Computed values

formula	symmetry	system	method	remark	result
Ca2FeO3	Immm	on the lattice of Sr2FeO3	HSE06	doubtful	lowest optical phonon frequency at Γ (imaginary shown as negative) -122.9 cm^-1
triclinic Al<sub>2</sub>Te<sub>2</sub>ClI	P1, no. 1	-	rVV10	-	theoretical band gap E<sub>g</sub> 1.53 eV
tetragonal Cs<sub>2</sub>Sr<sub>2</sub>PBi	P4mm, no. 99	+1.5% biaxial strain in the (100) plane	PBEsol	without LO-TO splitting	ω<sub>max</sub>(Γ) 182 cm^-1
rhombohedral Pb<sub>3</sub>Zn<sub>2</sub>SeTe<sub>4</sub>	R3m, no. 160	on the lattice of Hg3Zn2SeTe4	PET-OMAD-S (machine-learned potential)	without LO-TO splitting	ω<sub>max</sub>(Γ) 179 cm^-1
rhombohedral AlSnSbTe<sub>4</sub>	R3m, no. 160	-	HSE06	-	theoretical band gap E<sub>g</sub> 0.00 eV
trigonal Mg<sub>2</sub>B	P-3m1, no. 164	-	PBEsol	-	lowest optical phonon frequency at Γ (imaginary shown as negative) 75.88 cm^-1
tetragonal BaAl<sub>4</sub>	I4/mmm, no. 139	-	PET-OMAD-S (machine-learned potential)	-	bulk elastic modulus 50 GPa
hexagonal Ag<sub>5</sub>Sn	P-62m, no. 189	-	HSE06	-	volume per atom 18.6 Å3/atom